Computed values

r2SCAN+rVV10 run on Ta3N5 in non-crystalline form, reaction Ta-N + HCl → Ta-Cl + H-N of one molecule with one Ta-N bond, one bond picked for a low TS: Ta–N = 1.89 Å, attacked Ta CN 5 (N), leaving N CN 3 (Ta), angles to bond 93° and 172°, before the molecule approaches (remark: a learned potential made the glass) finished: Bader charge on the attacked Ta atom = 2.54 e, q_Bader(leaving N) = -1.45 e